## regular Sn-Al bond with added F near the interface of amorphous Al2O3 on SnO(001), 0.7 Å into the SnO from interface 1
HISS results
remark: one site in one model; the passivant doesn't stay bonded at the defect; not checked against measurements
ΔE$_{rxn}$ for passivation at E$_F$ = (E$_C$ + E$_V$)/2 of SnO (molecular F$_2$ reservoir, negative = exothermic): -3.63 eV
passivation reaction energy (negative if exothermic) from HF, releasing 1/2 H$_2$, Fermi level at mid-gap of SnO: -0.59 eV

## near-interfacial V_N (F added) in Si$_3$N$_4$/Si(001), 2.1 Å into the amorphous Si3N4 from interface 1
HSE06 results
remark: one site in one model; a lower state of another sort isn't counted; includes a wider rearrangement of the stack; the defect moves or rebonds away from this site; not checked against measurements
passivation energy relative to F$_2$ molecules (negative if exothermic) with the Fermi level at Si midgap: -6.83 eV
passivation energy with HF, releasing 1/2 H$_2$ (negative if exothermic, Fermi level at Si midgap): -3.92 eV

## O vacancy with 2 added F atoms near the amorphous HfO$_2$/amorphous SiO$_2$ interface, 2.7 Å into the amorphous HfO2 from interface 1
r2SCAN results
remark: one site in one model; includes a wider rearrangement of the stack; a lower structure may be missing; not checked against measurements
energy of reaction for passivation, atoms referenced to F$_2$ molecules, Fermi energy at midgap of a-HfO$_2$ (negative = exothermic): -8.56 eV
passivation energy from 2 HF with H$_2$ as by-product, negative when exothermic, Fermi level mid-gap in amorphous HfO$_2$: -2.93 eV

## O vacancy with 2 F atoms added near the interface between Al$_2$O$_3$ and GaN(0001), 1.1 Å into the amorphous Al2O3 from interface 2, the N face, (000-1), of GaN against Al2O3
r2SCAN results
remark: one site in one model; the defect moves or rebonds away from this site; not checked against measurements
ΔE$_{rxn}$ for passivation at E$_F$ = (E$_C$ + E$_V$)/2 of GaN (molecular F$_2$ reservoir, negative = exothermic): -9.08 eV
passivation reaction energy (negative if exothermic) from 2 HF, releasing H2 (Fermi level at mid-gap of GaN): -3.45 eV

## an O vacancy with added F near the interface of HfO2 on Si(001), 2.7 Å into the amorphous HfO2 from interface 1, the upper (001) face of Si against HfO2
HSE06 results
remark: one site in one model; a nearby site is lower; a lower state of another sort isn't counted; a lower structure may be missing; not checked against measurements
passivation energy relative to F$_2$ molecules (negative if exothermic) with the Fermi level at Si midgap: -4.90 eV
passivation energy with HF, releasing 1/2 H$_2$ (negative if exothermic, Fermi level at Si midgap): -1.99 eV

## O vacancy with added F near the amorphous HfO$_2$/amorphous Al$_2$O$_3$ interface, 0.9 Å into the amorphous Al2O3 from interface 1
HISS results
remark: one site in one model; a lower structure may be missing; not checked against measurements
energy of reaction for passivation, atoms referenced to F$_2$ molecules, Fermi energy at midgap of a-HfO$_2$ (negative = exothermic): -5.54 eV
DFT reaction energy of HF passivation with 1/2 H$_2$ by-product, E$_F$ at mid-gap in amorphous HfO$_2$ (negative values exothermic): -2.50 eV

## V_Se+F near the a-Al$_2$O$_3$/1L-WSe$_2$ interface, 1.6 Å into the monolayer WSe2 from interface 1
r2SCAN+rVV10 results
remark: one site in one model; includes a wider rearrangement of the stack; not checked against measurements
passivation reaction energy (exothermic negative), exchanging atoms with F$_2$ gas molecules, Fermi level at mid-gap of monolayer WSe$_2$: -4.71 eV
passivation reaction energy (negative if exothermic) from HF, releasing 1/2 H2 (Fermi level at mid-gap of monolayer WSe2): -1.90 eV

## N dangling bond (two Si back-bonds) carrying added F in the interface region of Si$_3$N$_4$ on polar GaN, 5.4 Å into the amorphous Si3N4 from interface 1, the Ga face, (0001), of GaN against Si3N4
HISS results
remark: one site in one model; the site was built around H, so may be tight; a lower structure may be missing; the passivant doesn't stay bonded at the defect; the defect moves or rebonds away from this site; not checked against measurements
ΔE$_{rxn}$ for passivation at E$_F$ = (E$_C$ + E$_V$)/2 of GaN (molecular F$_2$ reservoir, negative = exothermic): -2.34 eV
passivation reaction energy (negative if exothermic) from HF, releasing 1/2 H$_2$, Fermi level at mid-gap of GaN: 0.70 eV

## O vacancy with added F near the amorphous Hf$_{0.5}$Zr$_{0.5}$O$_2$/amorphous SiO$_2$ interface, 1.2 Å into the amorphous Hf0.5Zr0.5O2 from interface 1
HSE06 results
remark: one site in one model; a nearby site is lower; a lower state of another sort isn't counted; a lower structure may be missing; not checked against measurements
energy of reaction for passivation, atoms referenced to F$_2$ molecules, Fermi energy at midgap of a-Hf$_{0.5}$Zr$_{0.5}$O$_2$ (negative = exothermic): -4.51 eV
DFT reaction energy of HF passivation with 1/2 H$_2$ by-product, E$_F$ at mid-gap in amorphous Hf$_{0.5}$Zr$_{0.5}$O$_2$ (negative values exothermic): -1.61 eV

## •N≡Al3 dangling bond with an added F, near the interface of Al$_2$O$_3$ on Al$_{0.25}$Ga$_{0.75}$N(0001), 1.3 Å into the Al0.25Ga0.75N from interface 2, the N face, (000-1), of Al0.25Ga0.75N against Al2O3
HISS results
remark: one site in one model; the site was built around H, so may be tight; a lower structure may be missing; the passivant doesn't stay bonded at the defect; the defect moves or rebonds away from this site; not checked against measurements
ΔE$_{rxn}$ for passivation at E$_F$ = (E$_C$ + E$_V$)/2 of Al$_{0.25}$Ga$_{0.75}$N (molecular F$_2$ reservoir, negative = exothermic): -1.89 eV
passivation reaction energy (negative if exothermic) from HF, releasing 1/2 H$_2$, Fermi level at mid-gap of Al$_{0.25}$Ga$_{0.75}$N: 1.15 eV

## an O vacancy with added 2 F near the interface of Al2O3 on Ga-terminated GaAs(001), 0.1 Å into the amorphous Al2O3 from interface 1, the upper cation-terminated (001) face of GaAs against Al2O3
HISS results
remark: one site in one model; includes a wider rearrangement of the stack; a lower structure may be missing; not checked against measurements
ΔE$_{rxn}$ for passivation at E$_F$ = (E$_C$ + E$_V$)/2 of GaAs (molecular F$_2$ reservoir, negative = exothermic): -7.48 eV
passivation reaction energy (negative if exothermic) from 2 HF, releasing H2 (Fermi level at mid-gap of GaAs): -1.40 eV

## O vacancy with added F near the amorphous SiO$_2$/amorphous InGaZnO$_4$ interface, 0.1 Å into the amorphous SiO2 from interface 2
HSE06 results
remark: one site in one model; a nearby site is lower; a lower state of another sort isn't counted; not checked against measurements
energy of reaction for passivation, atoms referenced to F$_2$ molecules, Fermi energy at midgap of a-InGaZnO$_4$ (negative = exothermic): -4.82 eV
DFT reaction energy of HF passivation with 1/2 H$_2$ by-product, E$_F$ at mid-gap in amorphous InGaZnO$_4$ (negative values exothermic): -1.92 eV